Calculations on N in an interstitial position in zincite (zinc monoxide) (charge +2, spin 1/2, about Cs symmetry, nucleus: O with 1 N at 1.33 Å and 3 Zn at 2.15 to 2.20 Å, 1.33 Å from the atom with the most spin) with HSE06 hybrid DFT (remark: this charge is never the stable one) yield an integrated p spin density inside the atomic PAW sphere of 0.124 electrons.
With HSE06 hybrid DFT, we obtain for Si-site Al in α-quartz silicon(IV) oxide (charge 0, spin 1/2, about C1 symmetry, nucleus: O with 1 Si at 1.67 Å and 1 Al at 1.83 Å, with the most spin) (remark: HSE06, which gave the structure, may spread the hole too far) an integrated p spin density inside the atomic PAW sphere of 0.576 electrons.
Calculations on Ga-site Ni in wurtzite gallium mononitride (P6₃mc) (charge 0, spin 3/2, about C3v symmetry, nucleus: N with 1 Ni at 1.95 Å and 3 Ga at 1.95 Å, 1.95 Å from the atom with the most spin, mean of 4 alike) with HSE06 hybrid DFT yield an integrated p spin density inside the atomic PAW sphere of 0.143 electrons.
Calculations on interstitial Si in β-trisilicon tetranitride (charge -1, spin 1/2, about Cs symmetry, nucleus: N with 3 Si at 1.70 to 1.83 Å, 2.85 Å from the atom with the most spin, mean of 2 alike) with HSE06 hybrid DFT yield an integrated p spin density inside the atomic PAW sphere of 0.025 electrons.
Calculations on a missing N atom in wurtzite aluminium nitride (charge 0, spin 1/2, about Cs symmetry, nucleus: N with 4 Al at 1.88 to 1.89 Å, 3.74 Å from the atom with the most spin, mean of 2 alike) with HSE06 hybrid DFT yield an integrated p spin density inside the atomic PAW sphere of 0.018 electrons.
With HSE06 hybrid DFT, we obtain for a vacancy of O in β-Ga2O3 (C2/m) (charge +1, spin 1/2, on the O site with 3 Ga at a mean 1.91 Å, about Cs symmetry, nucleus: O with 3 Ga at 1.85 to 1.90 Å, 3.47 Å from the atom with the most spin, mean of 2 alike) (remark: this charge is never the stable one) an integrated p spin density inside the atomic PAW sphere of 0.009 electrons.
With HSE06 hybrid DFT, we obtain for Hf-site Co in monoclinic hafnium(IV) oxide (charge +2, spin 3/2, about C1 symmetry, nucleus: O with 3 Hf at 2.06 to 2.12 Å, 5.2 Å from the atom with the most spin) (remark: a lower, rearranged state exists; the ground state is unsure) an integrated p spin density inside the atomic PAW sphere of 0.078 electrons.
With HSE06 hybrid DFT, we obtain for Ti-site Cu in rutile titanium(IV) oxide (P4₂/mnm) (charge +2, spin 5/2, about C1 symmetry, nucleus: O with 3 Ti at 1.91 to 2.00 Å, 3.51 Å from the atom with the most spin, mean of 2 alike) (remark: a lower, rearranged state exists) an integrated p spin density inside the atomic PAW sphere of 0.025 electrons.
With HSE06 hybrid DFT, we obtain for a defect pair of O-site N and H in an interstitial position in c-diindium trioxide (charge +1, spin 1/2, about C1 symmetry, nucleus: O with 4 In at 2.15 to 2.23 Å, 2.82 Å from the atom with the most spin) (remark: this charge is never the stable one) an integrated p spin density inside the atomic PAW sphere of 0.038 electrons.
Calculations on interstitial O in monoclinic HfZrO₄ (hafnium zirconate) (Pc) (polar orthorhombic phase, Hf and Zr in alternate (001) planes, charge +1, spin 1/2, about C1 symmetry, nucleus: O with 2 Hf at 2.06 to 2.10 Å and 1 Zr at 2.19 Å, 3.4 Å from the atom with the most spin) with HSE06 hybrid DFT (remark: this charge is never the stable one) yield an integrated p spin density inside the atomic PAW sphere of 0.019 electrons.
With HSE06 hybrid DFT, we obtain for O-site F in θ-aluminum(III) oxide (charge 0, spin 1/2, on the O site with 3 Al at a mean 1.79 Å, about Cs symmetry, nucleus: O with 3 Al at 1.76 to 1.87 Å, 3.05 Å from the atom with the most spin) (remark: this charge is never the stable one) an integrated p spin density inside the atomic PAW sphere of 0.015 electrons.
Calculations on a defect pair of a missing O atom and H in an interstitial position in monoclinic zirconium(IV) oxide (P2₁/c) (charge -2, spin 1/2, on the O site with 4 Zr at a mean 2.21 Å, about C1 symmetry, nucleus: O with 3 Zr at 2.05 to 2.15 Å, 5.19 Å from the atom with the most spin) with HSE06 hybrid DFT yield an integrated p spin density inside the atomic PAW sphere of 0.003 electrons.
With HSE06 hybrid DFT, we obtain for Si-site Fe in orthorhombic Si₂N₂O (disilicon dinitride oxide) (Cmc2₁) (charge -2, spin 2, about C1 symmetry, nucleus: N with 2 Si at 1.64 Å and 1 Fe at 1.98 Å, 1.98 Å from the atom with the most spin) an integrated p spin density inside the atomic PAW sphere of 0.022 electrons.
With HSE06 hybrid DFT, we obtain for a defect pair of Ga-site Sn and a missing Ga atom in monoclinic InGaZnO₄ (indium gallium zinc oxide) (P2/m) (Ga and Zn ordered in rows, charge -1, spin 1/2, about C1 symmetry, nucleus: O with 3 In at 2.09 to 2.11 Å, 3.17 Å from the atom with the most spin) (remark: this charge is never the stable one) an integrated p spin density inside the atomic PAW sphere of 0.023 electrons.
With HSE06 hybrid DFT, we obtain for a defect pair of O-site N and H in an interstitial position in hafnon (hafnium(IV) silicate) (charge +1, spin 1/2, about C1 symmetry, nucleus: O with 1 Si at 1.63 Å and 2 Hf at 2.14 to 2.30 Å, 2.5 Å from the atom with the most spin) (remark: this charge is never the stable one) an integrated p spin density inside the atomic PAW sphere of 0.075 electrons.